DFT results

PBEsol predicts that the (11$\bar{2}$0) face of AlB2-type ScZn$_{2}$ (8.6 Å film) has an E$_{vac}$ − E$_{F}$ of 4.3 eV.
r2SCAN+SOC gives the (110) surface of Sc2HfIn (P4/mmm) (4.6 Å film) an E$_{vac}$ − E$_{F}$ of 3.7 eV.
mBEEF predicts that a slab cut parallel to the (100) plane of Y-Ni-Zn compound YNi$_{2}$Zn$_{4}$ (about 10 Å thick (on the ordered crystal's own axes)) has an E$_{vac}$ − E$_{F}$ of 4.1 eV.
PBEsol gives the (001) face of Au-Al compound Au$_{2}$Al (I4$_{1}$/amd) (22.8 Å film) an E$_{vac}$ − E$_{F}$ of 4.7 eV.
LDA gives a (11-20) film of Ni2Ga2Al (about 8 Å thick (on the ordered crystal's own axes), with Si for the outermost Al) an E$_{vac}$ − E$_{F}$ of 5.0 eV.
PBEsol gives the (11$\bar{2}$0) face of MgHfAs$_{2}$ (magnesium hafnium arsenide) (R$\bar{3}$m) (11.4 Å film) an E$_{vac}$ − E$_{F}$ of 4.5 eV.
HSEsol predicts that the (100) face of Hf-Mo-Al compound Hf$_{6}$MoAl (I4/mmm) (6.8 Å film) has an E$_{vac}$ − E$_{F}$ of 4.2 eV.
optB88-vdW predicts that the (11$\bar{2}$0) face of Pt-Ag compound Pt$_{2}$Ag (P$\bar{3}$m1) (12.4 Å film) has an E$_{vac}$ − E$_{F}$ of 5.2 eV.
rev-vdW-DF2 predicts that an ultrathin sheet of NbNiTe$_{5}$ (niobium nickel telluride) (Cmcm) (2 layers) has an E$_{vac}$ − E$_{F}$ of 4.8 eV.
r2SCAN gives the (110) face of IrPtSi (iridium platinum silicide) (F$\bar{4}$3m) (11.9 Å film) an E$_{vac}$ − E$_{F}$ of 5.1 eV.
r2SCAN+rVV10 predicts that the (10$\bar{1}$0) face of Ni-Au-Cu-Sn compound Ni$_{2}$AuCuSn$_{4}$ (P$\bar{3}$m1) (3.5 Å film) has an E$_{vac}$ − E$_{F}$ of 4.5 eV.
r2SCAN+SOC gives the (010) face of Ta$_{3}$MoAs$_{3}$P (Cm) (8.4 Å film) an E$_{vac}$ − E$_{F}$ of 4.8 eV.
HSE06 predicts that the (10-10) surface of ZrPtSi (P-62m) (3.8 Å film) (remark: doubtful: the run may have ended in a false, metastable or unconverged electronic or spin state) has an E$_{vac}$ − E$_{F}$ of 4.7 eV.
BLYP gives a slab cut parallel to the (001) plane of Au-Cu-Al compound Au$_{2}$Cu$_{3}$Al$_{2}$ (about 13 Å thick (on the ordered crystal's own axes), with In for the outermost Al) an E$_{vac}$ − E$_{F}$ of 3.7 eV.
HSE06 gives the (110) face of Ca-Mg-Ag-Ga compound CaMgAgGa (F$\bar{4}$3m) (12.2 Å film) an E$_{vac}$ − E$_{F}$ of 3.4 eV.
r2SCAN gives the point defect $\mathrm{Sb_{Te}}$ (next to 1 Ga and 2 In) in a sheet of In$_{2}$Ga$_{4}$Te$_{3}$S$_{3}$ (11.1% Sb) (remark: doubtful) an E$_{vac}$ − E$_{F}$ of 5.5 eV.
r2SCAN gives the (11$\bar{2}$0) face of Zr$_{3}$TaC$_{2}$N$_{2}$ (R$\bar{3}$m) (4.8 Å film) an E$_{vac}$ − E$_{F}$ of 3.2 eV.
r2SCAN gives the (100) face of V$_{2}$MoO$_{6}$ (vanadium molybdenum oxide) (P4$_{2}$/mnm) (9.3 Å film) (remark: doubtful) an E$_{vac}$ − E$_{F}$ of 5.8 eV.
HSE12s predicts that the (010) face of Fe-Ir compound FeIr$_{5}$ (Cm) (5.4 Å film) (remark: doubtful) has an E$_{vac}$ − E$_{F}$ of 4.9 eV.
PBEsol predicts that the (100) face of Hf-Ir-In compound HfIr$_{2}$In (I4/mmm) (8.6 Å film) has an E$_{vac}$ − E$_{F}$ of 4.4 eV.
PBEsol gives the (111) face of W-Mo compound WMo (Fd$\bar{3}$m) (14.5 Å film) an E$_{vac}$ − E$_{F}$ of 4.3 eV.
r2SCAN+D3(BJ) gives the (100) surface of TiV5 (Cmmm) (8.6 Å film) an E$_{vac}$ − E$_{F}$ of 4.9 eV.
rev-vdW-DF2 predicts that a slab cut parallel to the (11$\bar{2}$0) plane of calcium subnitride (about 7 Å thick, with Ba for the outermost Ca) (remark: doubtful: the pseudopotential, basis or grid may have caused an error) has an E$_{vac}$ − E$_{F}$ of 2.1 eV.
WC gives the (10$\bar{1}$0) face of CoSnF$_{6}$ (cobalt tin fluoride) (R$\bar{3}$) (4.5 Å film) an E$_{vac}$ − E$_{F}$ of 6.1 eV.